First-principles data

r²SCAN+rVV10 run on unsupported (10-10) nanosheet of 6 cation layers taken from the wurtzite polymorph of GaN (P6_3mc), p(2×1), clean surfaces, 1 Y on Ga sites per 33 Å², dopants one cation layer below the surface (remark: not checked against measurements) finished: solution energy (taking up rock-salt YN and giving off wurtzite GaN) = 1.250 eV per Y, doping-induced shift of the dopant-side vacuum level relative to the far-side vacuum level = -0.56 eV